Computed values

At the transition-state theory on ωB97M-V//r2SCAN+rVV10 level, the reaction O-H* + Ta(NtBu)(NMe2)3 → O-Ta(NtBu)(NMe2)2* + HNMe2 (Ta(NtBu)(NMe2)3 = (tert-butylimido)tris(dimethylamido)tantalum) at a full inhibitor layer of (dimethylamino)trimethylsilane (bound by SiMe3(NMe2) + H* → SiC3H9* + C2H7N; 0.7 per nm²) on methylated amorphous SiO2 with 2.8 Si-CH3/nm² and 1.4 OH/nm² (model of SiOCH) (surface cell area 1.45 nm², p = 10 Pa) (remark: not checked against measurements; one patch of a glass that a learned potential made; the slab may have a lower form; with estimated vibrations) shows a log10 of the net rate per site in s⁻¹ at 150 °C, ignoring competing reactions of 0.6, a log10 of the net rate per site in s⁻¹ at 250 °C, ignoring competing reactions of -0.2 and a log10 of the net rate per site in s⁻¹ at 350 °C, ignoring competing reactions of -0.7.

According to transition-state theory on r2SCAN+rVV10, the reaction N-H* + MoCl5 → N-MoCl4* + HCl at a full inhibitor layer of benzotriazole (bound by benzotriazole + NH2* → C6H4N3* + NH3; 3.4 per nm²) on a-Si3N4 slab terminated by NH2 (4.3 nm⁻²) and NH (4.3 nm⁻²) (surface cell area 1.16 nm², p = 10 Pa) (remark: not checked against measurements; a higher saddle may lie on the way; an unconfirmed saddle; its edge-sharing tetrahedra may be unusually reactive; one patch of a glass that a learned potential made; other bonds change too; the by-product is still bonded; the slab has a lower form; with estimated vibrations) has a log10 of the net rate per site in s⁻¹ at 250 °C, ignoring competing reactions of -20.7, a log10 of the net rate per site in s⁻¹ at 400 °C, ignoring competing reactions of -16.5 and a log10 of the net rate per site in s⁻¹ at 550 °C, ignoring competing reactions of -13.9.